Computed values

compound, space group, functional, result
Li2Ca3Mg2Al2N6, P21/c, "r²SCAN+U ΔSCF, scaled to measurement", estimated energy of Ce³⁺'s lowest 4f-5d absorption 1.69 eV
MnAl31O47F, P1, r²SCAN, volume 8.4 Å³ per atom
Pt2AgAu3, Cmcm, r²SCAN+D4, density 17.97 g/cm³; energy above competing phases 108 meV/atom; states at Fermi level 0.39 per eV per atom
L10 MnIr, P4/mmm, r²SCAN, energy of the cheapest swap of two unlike atoms 1.31 eV